Calculated properties

AgVO3 (silver metavanadate) (R-3, No. 148); SCAN; computed lowest direct bandgap 1.626 eV
Zn8S5Se2Te (P3m1, No. 156); DFT (r2SCAN); E_f -0.9 eV per atom
Nb3VO8 (Pmmm, No. 47), -2.4% uniaxial strain along [100]; SevenNet-l3i5 (machine-learned potential); volume per atom 12 Å³/atom
NdAs2O4Cl (P4/mmm, No. 123); MACE-MPA-0 (machine-learned potential); volume per atom 15 Å³/atom